Within r²SCAN+rVV10 shifted to the HSE06 gap, C8H7F3O (P2_12_12_1, no. 19) is found to have a refractive index at long wavelengths of 1.64, an electronic permittivity of 2.67, a refractive index at 589 nm of 1.67, a birefringence at long wavelengths of 0.098, a birefringence at 589 nm of 0.109 and a Abbe number of 29.